Task: estimate the AM05 result for the (100) surface of β-ZrSi in Cmcm (5.6 Å film) (remark: doubtful: it includes the strain energy of another functional's geometry).
Answer: surface energy 2.57 J/m2

Task: estimate the MS-PBEl result for Ga₈Al₂AsPSb₈ in Cm (remark: doubtful: it includes the strain energy of another functional's geometry).
Answer: formation energy -0.16 eV/atom